Computed values

compound; case; method; nearest-neighbour Cu–As distance, charge state 0 [Å]; off-centre displacement of the Cu atom at charge 0 [Å]; nearest-neighbour Cu–As distance, charge state -1 [Å]; off-centre displacement of the Cu atom at charge -1 [Å]; nearest-neighbour Cu–As distance, charge state -2 [Å]; off-centre displacement of the Cu atom at charge -2 [Å]
luzonite Ga3AlAs4; Cu_Al defect, ordered phase of the alloy; DD-RSH-CAM; 2.44; 0.00; 2.43; 0.01; 2.38; 0.00